DFT results

ScCu2Al in Fm-3m, (110) surface / PBEsol / surface energy γ: 1.65 J m-2
tetragonal dimolybdenum nitride, (101) facet / r²SCAN / surface energy γ: 2.31 J m-2
ordered K0.5Na0.5Cu3S2 in C2/m, (001) facet / r²SCAN+rVV10 / surface energy γ: 0.46 J m-2
Cs2Se2S in Pmc2_1, (103) facet / r²SCAN / surface energy γ: 0.12 J m-2
Al20Ga4Fe7 in Pm-3, (110) facet, non-spin-polarized / PBEsol (remark: may be polar) / surface energy γ: 1.74 J m-2
Ir2Mo in Pmmn, (100) facet / r²SCAN / surface energy γ: 2.58 J m-2
HfBa2RbO4F in I4/mcm, (101) facet / r²SCAN / surface energy γ: 0.58 J m-2
Zr9S2 in P21/c, (10-1) surface / r²SCAN / surface energy γ: 1.68 J m-2
ordered Sn0.5Ge0.5 in R-3m, (11-26) facet / r²SCAN / surface energy γ: 0.82 J m-2
Ti3MoC4 in Pm-3m, (100) surface / r²SCAN / surface energy γ: 1.54 J m-2
RhTi5Sb3 in P6_3/mcm, (11-20) facet / PBEsol / surface energy γ: 1.44 J m-2
Ga3GeSbAs2 in Imm2, (110) facet / r²SCAN / surface energy γ: 0.73 J m-2